{"formula": "TaCrB4", "sg": "P6/mmm", "case": "(11-20) surface, 6.1 Å film", "xc": "DFT-r2SCAN", "N(E) within ~0.2 eV of EF [states/eV per atom]": 0.362, "spin polarisation near the Fermi level [%]": 26.37, "maximum local spin moment [μ_B]": 1.822}